First-principles data

near-interface oxygen vacancy at SiO$_{2}$/4H-SiC(11$\bar{2}$0), 5.0 Å into the amorphous SiO2 from interface 1, total charge 0, reaction: Si-Si + H2 → Si-H + H-Si by r2SCAN (remark: one path at one site in one model; not checked against measurements) → energy barrier from the initial state to the transition state 1.89 eV, energy of the transition state relative to the final state 2.98 eV, reaction energy ΔE$_{r}$ (E$_{FS}$ − E$_{IS}$) -1.09 eV
an O dangling bond (backed by one Hf) near the interface of amorphous HfO2 on monolayer WS2, 1.4 Å into the amorphous HfO2 from interface 1, total charge 0, reaction: O-H → bare O + H on a nearby anion by HSE06+D3(BJ) (remark: one path at one site in one model; not checked against measurements) → energy barrier from the initial state to the transition state 0.77 eV
a regular Si-O bond near the interface of HfO2/nitrided SiO2 on Si(001), 1.4 Å into the amorphous SiO2 from interface 2, the first interface of SiO2 with HfO2, total charge 0, reaction: Si-O + H2O → Si-OH + H-O by HISS (remark: one path at one site in one model; the reactants have a lower arrangement; not checked against measurements) → energy barrier from the initial state to the transition state 1.05 eV, reaction energy ΔE$_{r}$ (E$_{FS}$ − E$_{IS}$) 0.67 eV
an O vacancy near the interface of Al2O3 on Si(001), 0.5 Å into the amorphous Al2O3 from interface 2, the lower (001) face of Si against Al2O3, total charge +1, reaction: H in the O vacancy → the vacancy + H on a nearby anion by r2SCAN (remark: one path at one site in one model; not checked against measurements) → energy barrier from the initial state to the transition state 1.48 eV
near-interface Si dangling bond with two Si and one Ge back-bonds in the HfO$_{2}$/SiO$_{2}$/Si-strained Si$_{0.75}$Ge$_{0.25}$(001) stack, 0.4 Å into the Si0.75Ge0.25 from interface 1, the upper (001) face of Si0.75Ge0.25 against SiO2, total charge 0, reaction: Si-H + H′2 → Si-H′ + HH′ by r2SCAN (remark: one path at one site in one model; more than one step, with one saddle converged; the same calculation in HSE06 missed its lab check) → energy barrier from the initial state to the transition state 2.74 eV, energy of the transition state relative to the final state 2.40 eV
regular bond between Si and O near the interface of monoclinic HfO$_{2}$(001) on non-crystalline SiO$_{2}$, 0.6 Å into the amorphous SiO2 from interface 1, total charge 0, reaction: Si-O + NH3 → Si-NH2 + H-O by RPBE (remark: one path at one site in one model; the bonds that change differ from those named; more than one step, with one saddle converged; not checked against measurements) → energy barrier from the initial state to the transition state 1.70 eV, energy of the transition state relative to the final state 1.41 eV
As dangling-bond defect (two Ga back bonds) in the near-interface region of the Al$_{2}$O$_{3}$/GaAs(001) stack with As-terminated GaAs, 0.7 Å into the GaAs from interface 1, the upper As-terminated (001) face of GaAs against Al2O3, total charge -1, reaction: As-H + H in a bond of the channel → bare As + H2 by HSE06 (remark: one path at one site in one model; the bonds that change differ from those named; the H2 is bound to the site; an end point may not be fully relaxed; more than one step, with one saddle converged; not checked against measurements) → energy barrier from the initial state to the transition state 1.59 eV
near-interface N dangling bond back-bonded to three Ga atoms in Al$_{2}$SiO$_{5}$/GaN(0001), 1.0 Å into the GaN from interface 2, the N face, (000-1), of GaN against Al2SiO5, total charge 0, reaction: N-H + H′2 → N-H′ + HH′ by r2SCAN+rVV10 (remark: one path at one site in one model; not checked against measurements) → energy barrier from the initial state to the transition state 2.14 eV, energy of the transition state relative to the final state 2.14 eV, reaction energy ΔE$_{r}$ (E$_{FS}$ − E$_{IS}$) 0.00 eV
near-interface As dangling bond back-bonded to three Ga atoms in HfO$_{2}$/GaAs(110), 1.2 Å into the GaAs from interface 2, the lower (110) face of GaAs against HfO2, total charge 0, reaction: As• + NH3 → As-NH2 + H by r2SCAN+rVV10 (remark: one path at one site in one model; the released atom ends up bonded, not free; more than one step, with one saddle converged; not checked against measurements) → energy barrier from the initial state to the transition state 2.26 eV
V_O near the Al$_{2}$O$_{3}$/Al$_{0.25}$Ga$_{0.75}$N(0001) interface, 1.1 Å into the amorphous Al2O3 from interface 1, the Ga face, (0001), of Al0.25Ga0.75N against Al2O3, total charge 0, reaction: the O vacancy + H2 → 2 H on its cations by HSE06 (remark: one path at one site in one model; not checked against measurements) → energy barrier from the initial state to the transition state 0.20 eV, energy of the transition state relative to the final state 2.18 eV, reaction energy ΔE$_{r}$ (E$_{FS}$ − E$_{IS}$) -1.98 eV
a regular O atom near the interface of Al2O3 on cation-terminated In0.5Ga0.5As(001), 1.2 Å into the amorphous Al2O3 from interface 1, the upper cation-terminated (001) face of In0.5Ga0.5As against Al2O3, total charge +1, reaction: H in a bond of the channel → H on the interface's O by HSE06 (remark: one path at one site in one model; the bonds that change differ from those named; not checked against measurements) → energy barrier from the initial state to the transition state 1.22 eV, energy of the transition state relative to the final state 1.71 eV, reaction energy ΔE$_{r}$ (E$_{FS}$ − E$_{IS}$) -0.49 eV
O vacancy defect near the interface of an amorphous SiO$_{2}$ film with a β-Ga$_{2}$O$_{3}$($\bar{2}$01) substrate, 0.4 Å into the amorphous SiO2 from interface 1, total charge 0, reaction: the O vacancy + H2 → 2 H on its cations by RPBE (remark: one path at one site in one model; not checked against measurements) → energy barrier from the initial state to the transition state 0.45 eV, energy of the transition state relative to the final state 2.52 eV, reaction energy ΔE$_{r}$ (E$_{FS}$ − E$_{IS}$) -2.07 eV
Si_2O≡Si dangling bond near the Si(001)/HfO$_{2}$ interface, 0.4 Å into the Si from interface 1, the upper (001) face of Si against HfO2, total charge 0, reaction: Si-H + HF → Si-F + H2 by r2SCAN (remark: one path at one site in one model; not checked against measurements) → energy barrier from the initial state to the transition state 0.65 eV, energy of the transition state relative to the final state 1.67 eV, reaction energy ΔE$_{r}$ (E$_{FS}$ − E$_{IS}$) -1.03 eV
V_O near the HfO$_{2}$/GaN(0001) interface, 0.8 Å into the amorphous HfO2 from interface 1, the Ga face, (0001), of GaN against HfO2, total charge +1, reaction: H in the O vacancy → the vacancy + H on a nearby anion by r2SCAN (remark: one path at one site in one model; not checked against measurements) → energy barrier from the initial state to the transition state 1.97 eV
V_O near the a-Al$_{2}$O$_{3}$/a-SiO$_{2}$ interface, 6.1 Å into the amorphous SiO2 from interface 1, total charge 0, reaction: among the atoms of Si-Si + a free H atom, a step that forms Si-H by r2SCAN (remark: one path at one site in one model; a more direct path may be much lower; may include a change elsewhere in the stack; the start is hardly a minimum; not checked against measurements) → energy barrier from the initial state to the transition state 0.01 eV
N vacancy near the SiO$_{2}$/Al$_{0.25}$Ga$_{0.75}$N interface, polar faces of Al$_{0.25}$Ga$_{0.75}$N, 5.9 Å into the Al0.25Ga0.75N from interface 2, the N face, (000-1), of Al0.25Ga0.75N against SiO2, total charge +2, reaction: H in the N vacancy → the vacancy + H on a nearby anion by HSE06 (remark: one path at one site in one model; not checked against measurements) → energy barrier from the initial state to the transition state 2.39 eV
vacant O site near the interface of SiO$_{2}$ on the (001) surface of Si$_{0.75}$Ge$_{0.25}$ strained to Si, 2.0 Å into the amorphous SiO2 from interface 1, total charge 0, reaction: Si-Si + NH3 → Si-NH2 + H-Si by r2SCAN (remark: one path at one site in one model; an end point may not be fully relaxed; may include a change elsewhere in the stack; more than one step, with one saddle converged; not checked against measurements) → energy barrier from the initial state to the transition state 0.90 eV
oxygen vacancy near the interface of germanium (001) with GeO$_{2}$, 5.1 Å into the amorphous GeO2 from interface 2, total charge 0, reaction: Ge-Ge + a free H atom → Ge• + H-Ge, or a bridge of H by r2SCAN+rVV10 (remark: one path at one site in one model; the start was held apart, and is no minimum; a doubtful saddle; may include a change elsewhere in the stack; no saddle lies above both ends; not checked against measurements) → energy barrier from the initial state to the transition state 0.00 eV
V_O near the a-La$_{2}$O$_{3}$/a-SiO$_{2}$ interface, 1.2 Å into the amorphous SiO2 from interface 1, total charge 0, reaction: Si-Si + H2 → Si-H + H-Si by HISS (remark: one path at one site in one model; may include a change elsewhere in the stack; not checked against measurements) → energy barrier from the initial state to the transition state 2.31 eV, energy of the transition state relative to the final state 2.96 eV, reaction energy ΔE$_{r}$ (E$_{FS}$ − E$_{IS}$) -0.65 eV
N dangling bond bonded to three Ga, close to the interface of SiO$_{2}$ on polar GaN faces, 0.9 Å into the GaN from interface 2, the N face, (000-1), of GaN against SiO2, total charge 0, reaction: N-H + H′2 → N-H′ + HH′ by r2SCAN (remark: one path at one site in one model; not checked against measurements) → energy barrier from the initial state to the transition state 2.44 eV, energy of the transition state relative to the final state 2.44 eV, reaction energy ΔE$_{r}$ (E$_{FS}$ − E$_{IS}$) 0.00 eV
SiO$_{2}$/Si(001) (model 3), Si dangling bond (backed by three Si, a centre of the Pb family) near the interface, 0.9 Å into the Si from interface 1, total charge 0, reaction: Si-H + H2O → Si-OH + H2 by r2SCAN (remark: one path at one site in one model; the reactants have a lower arrangement; not checked against measurements) → energy barrier from the initial state to the transition state 1.27 eV, reaction energy ΔE$_{r}$ (E$_{FS}$ − E$_{IS}$) -0.52 eV
Si dangling bond with one back bond each to Ge, O and Si near the SiO$_{2}$/Si$_{0.5}$Ge$_{0.5}$(001) interface (Si$_{0.5}$Ge$_{0.5}$ strained to Si), 0.7 Å into the Si0.5Ge0.5 from interface 2, total charge 0, reaction: Si-H + HF → Si-F + H2 by RPBE (remark: one path at one site in one model; not checked against measurements) → energy barrier from the initial state to the transition state 1.17 eV
intact Si–N bond near the interface between Si$_{4}$O$_{5}$N$_{2}$ and Si(001), 0.9 Å into the Si from interface 1, total charge 0, reaction: Si-N + H2 → Si-H + H-N by r2SCAN+rVV10 (remark: one path at one site in one model; not checked against measurements) → energy barrier from the initial state to the transition state 1.44 eV, energy of the transition state relative to the final state 2.16 eV, reaction energy ΔE$_{r}$ (E$_{FS}$ − E$_{IS}$) -0.71 eV
near-interfacial O vacancy in the am-Al$_{2}$O$_{3}$/ZnO(11$\bar{2}$0) heterostructure, 2.3 Å into the ZnO from interface 1, total charge +2, reaction: H in the O vacancy + H on a nearby anion → the vacancy + H2 by HISS (remark: one path at one site in one model; the H2 is bound to the site; a doubtful saddle; no saddle lies above both ends; not checked against measurements) → energy barrier from the initial state to the transition state 1.25 eV